| crystal | space group | system | functional | remark | E_vac − E_F [eV] |
|---|---|---|---|---|---|
| HfTaB2 | P4/mmm | (110) surface, 7.0 Å film | LDA | - | 5.06 |
| TiSSe | - | sheet | LDA | - | 5.68 |
| CuSnO2 (copper tin oxide) | P4mm | sheet, 2 monolayers | LDA | doubtful | 5.52 |
| E-phase NiTiSi | - | (0 0 1) slab, 10.5 Å thick film | PBE | - | 3.89 |